Computed values

With PBEsol, we obtain for VRu2Zn [Fm-3m] an elastic constant C44 of 124.5 GPa, a Poisson's ratio (Hill average) of 0.344, a longitudinal speed of sound in a polycrystal of 6.064 km/s, a transverse speed of sound in a polycrystal of 2.960 km/s and an elastic Debye temperature of 420.3 K.